| Formula | Space group | Functional | Remark | Elastic stiffness coefficient c11 [GPa] | Elastic stiffness coefficient c12 [GPa] | Elastic stiffness coefficient c13 [GPa] | Elastic stiffness coefficient c33 [GPa] | Elastic stiffness coefficient c44 [GPa] |
|---|---|---|---|---|---|---|---|---|
| Hf2GeN4 | P-3m1 | SevenNet-0 (machine-learned potential) | doubtful: the cell is unstable against strain in DFT | 202.1 | 102.7 | 110.8 | 298.8 | -22.41 |